With r2SCAN, we obtain for InSb(110) surface (film thickness 9.2 Å) an ionization potential (IP) of 4.8 eV. In experiments on it, the ionisation energy is 4.84 eV (single crystal, (110) face, 1x1 surface).
With LDA, we obtain for Ge(001) surface (H-terminated 8.5 Å slab) an ionization potential (IP) of 4.6 eV.
With TPSS, we obtain for the (0001) surface of α-quartz GeO2 [P3221] (5.7 Å film) an ionization potential (IP) of 8.1 eV.
With PBE, we obtain for ilmenite-type CdSnO3(0001) surface (film thickness 19.7 Å) an ionization potential (IP) of 6.1 eV.
With PBEsol, we obtain for ZrTiS4(010) surface [P21/m] (film thickness 7.5 Å) an ionization potential (IP) of 6.3 eV.
With PBE0@PBE, we obtain for the (100) surface of InAl2P2As [Imm2] (4.0 Å film) an ionization potential (IP) of 6.5 eV.
Calculations on a (0001) surface slab of SiO2 (approximately 9 Å thick, with Se on the outermost O sites) with LDA yield an ionization potential (IP) of 6.6 eV.
With PBE, we obtain for S substituting for Se (site 3 of 3) in a sheet of As2Se3 (1 in 18) an ionization potential (IP) of 5.2 eV.